Calculated properties

[r²SCAN] Ti2CN (R-3m), S substituting for N, 1 in 7: substitution energy E_sub = 2.33 eV
[GGA-PBE] NbO5Ta (Pmc2_1): mean interatomic distance between niobium and its 5 nearest neighbouring atoms = 1.937 Å
[GGA-PBEsol] CuTa (R-3m), neutral copper-on-tantalum antisite defect (CuTa), 32-atom cell: DOS within ~0.4 eV of E_F = 0.728 states/eV per atom
[PBEsol+D3(BJ)] GeN8Si5 (R-3m), neutral vacancy on the silicon sublattice (VSi) (4-fold site), 28-atom cell: net magnetic moment of the simulation cell (spin only) = 0.001 Bohr magnetons, largest on-site spin moment = 0.001 Bohr magnetons
[GGA-PBEsol] CuSrZn4 (Cmmm): DOS within ~0.4 eV of E_F = 0.440 states/eV per atom, ω_max(Γ) of the simulation cell = 225.1 cm⁻¹
[DFT-LDA] O4TiZr (P2/c), (001) surface plane, 5.2 Å film (remark: doubtful: it includes the strain energy of another functional's geometry): specific surface energy = 1.34 J m⁻²
[GGA-PBEsol] Al4MgO8Zn (I-4m2), substitutional lead impurity at the aluminum site (PbAl), 1 in 8 (remark: doubtful): net magnetic moment of the simulation cell (spin only) = 0.230 Bohr magnetons, largest on-site spin moment = 0.060 Bohr magnetons
[WC] sylvite (ClK), (001) surface plane, 9.4 Å film (remark: doubtful: it includes the strain energy of another functional's geometry): specific surface energy = 0.11 J m⁻² [experiment: surface energy 0.11 J/m² (single crystal, (001) face, 298 K, in air, cleavage)]
[r²SCAN] W2MoGeSi5 (Cm), (010) surface, 4.5 Å film (remark: doubtful: it includes the strain energy of another functional's geometry): specific surface energy = 2.17 J m⁻²
[GGA-PBE] NiSiTi (F-43m), (110) surface plane, 9.8 Å film: ionization potential = 4.09 eV
[PBE+D3(BJ)] TaPt3S2Se6 (Pm), neutral S vacancy (next to 3 Pt), 36-atom cell: average outward displacement of the defect's nearest neighbors = -0.008 Å, largest displacement of a host atom = 0.073 Å
[mBJ] AlAsInP (P3m1), substitutional tin impurity at the arsenic site (SnAs), 1 in 9 (remark: doubtful): net magnetic moment of the simulation cell (spin only) = 0.992 Bohr magnetons
[GGA-PBEsol] GeSiO4 (Pmmm), neutral O vacancy (next to 1 Ge and 2 Si), 36-atom cell: theoretical largest energy gap near the Fermi level = 3.026 eV, theoretical HOMO-LUMO gap = 3.026 eV
[GGA-PBEsol] Al3GaO6 (R3), neutral vacancy on the aluminum sublattice (VAl) (site 1 of 3), 40-atom cell, from the pure elements (remark: doubtful): formation energy E_f = 12.23 eV
[CHGNet 0.3.0 (machine-learned potential)] Co (Fm-3m), (110) surface plane, 7.3 Å film: specific surface energy = 1.70 J m⁻² [experiment: Co (Fm-3m): mean surface energy 1.95 J/m² (solid-vapour, near melting point)]
[DFT-LDA] BiNa6Sb (P-6m2), (11-20) surface plane, 5.4 Å film: ionization potential = 3.15 eV
[GGA-PBE] LuNi3Sb3Y2 (P3m1), (11-20) surface plane, 9.0 Å film: ionization potential = 3.57 eV
[r²SCAN] Al2LiPd (Fm-3m), substitutional manganese impurity at the lithium site (MnLi), 1 in 8: cell length a = 6.043 Å, average distance from the dopant site to its 8 nearest neighbors = 2.547 Å, volumetric strain based on volume per atom = -0.732 %
[GGA-PBE] MoNi (P4/mmm), (101) surface plane, 8.6 Å film (remark: doubtful: it includes the strain energy of another functional's geometry): specific surface energy = 2.25 J m⁻²
[HSE] hexagonal diamond Si (P6_3/mmc), (11-20) surface plane, 7.6 Å film, hydrogen-capped: theoretical direct band gap = 2.613 eV [experiment: Si (Fd-3m): smallest direct gap 3.35 eV (298 K, unstrained, E0' transition at zone centre)]
[TPSS] Se2Sn3Te (Immm), (100) surface plane, 8.7 Å film (remark: doubtful: it includes the strain energy of another functional's geometry): specific surface energy = 0.18 J m⁻²
[vdW-DF] Cr3Ga (Pm-3n): theoretical bandgap = 0.00 eV
[GGA-PBE] γ-CuTi (P4/nmm), (001) surface plane, 17.5 Å film: DOS within ~0.2 eV of E_F = 0.948 states/eV per atom
[GGA-PBE] alpha-Ti (P6_3/mmc), (0001) surface plane, 6.8 Å film: WF = 4.55 eV [experiment: work function 4.45 eV (hcp, (0001) face)]
[GGA-PBE] GeSi2Sn3 (P3m1), neutral vacancy on the tin sublattice (VSn) (next to 3 Ge and 1 Sn), 24-atom cell: average outward displacement of the defect's nearest neighbors = -0.223 Å, largest displacement of a host atom = 0.407 Å
[GGA-PBE] HfO9Pb3TiZr (Cm): volume = 14.1 Å³ per atom
[GGA-PBE] Al3Cu (R-3m), (11-20) surface plane, 7.1 Å film: WF = 4.14 eV
[DFT-LDA] MnZnS2 (P4/mmm), Fe substituting for Mn, 1 in 8: substitution energy E_sub = 0.48 eV
[GGA-PBE] α-cristobalite-like CO2 (P4_12_12), (100) surface plane, 4.1 Å film: E_vac − E_CBM = 3.27 eV
[PBE+D3(BJ)] CdZnSeTe (P3m1) (remark: doubtful: it includes the strain energy of another functional's geometry): formation energy = -0.47 eV/atom
[GGA-PBE] WC-type NNb, neutral nitrogen self-interstitial (N(i)), under -0.5% of biaxial strain in the (0001) plane, 36-atom cell, Nb-rich: formation energy E_f = 6.41 eV
[HSE] In2GaAs2Sc3N8 (Pm): theoretical bandgap = 0.97 eV